InGaZnO4 (amorphous), Zn atom (bonded to 4 O; 3.58 Å from the defect) at interstitial H (charge -1; as a hydroxyl; nearest metals Ga at 2.2 Å, Zn at 2.4 Å, Ga at 2.4 Å, In at 2.9 Å and Ga at 3.0 Å) | r2SCAN meta-GGA (remark: such values missed their lab check; a learned potential made the glass; metals trap two of the electrons, and in HSE06 such forms are almost never as stable as charge +1; includes a lasting rearrangement of the glass) | ⁶⁷Zn quadrupole coupling constant (C_Q) -14.6 MHz | η (EFG) 0.81
atomic H adsorbed on Ru(0001) precovered with 1.9 dmbd per nm², 1.59 nm² cell, dmbd: 2,3-dimethylbutadiene | RPBE//rev-vdW-DF2 (remark: the same calculation in rev-vdW-DF2 missed its lab check on clean surfaces) | formation energy with H2(g) as the reference state -0.42 eV
gaseous HfCl3(NEt2)⁻, doublet, anion of: trichloro(diethylamido)hafnium | ωB97X-D3(BJ) | min. Hf-Cl distance (centre to ligand) 2.437 Å | longest center-to-ligand Hf–Cl distance 2.452 Å | internuclear separation R(Hf–N) 2.039 Å | minimum Cl-Hf-Cl angle 97 deg | largest Cl–Hf–Cl bond angle 144 deg | smallest chlorine–hafnium–nitrogen angle 97 deg
pristine Ir(111), C atom (in C5H5Co; bonded to H, 2 C and Co; one of 5 alike) of reacted CoCp(CO)2 (split into C5H5Co (on Ir) and 2 × CO (on Ir)), coverage 0.98 per nm² | r²SCAN ΔSCF on r²SCAN+rVV10 geometries (remark: not checked against measurements; other products may be lower) | core-level C 1s binding-energy shift (relative to C bonded to H, 2 C and Co in gaseous CoCp(CO)2, after adding the adsorbate-free surface's work function) -1.37 eV | initial-state part of the C 1s shift (relative to C bonded to H, 2 C and Co in gaseous CoCp(CO)2, after adding the adsorbate-free surface's work function) 0.93 eV | final-state (screening) part of the C 1s shift (relative to C bonded to H, 2 C and Co in gaseous CoCp(CO)2, after adding the adsorbate-free surface's work function) -2.30 eV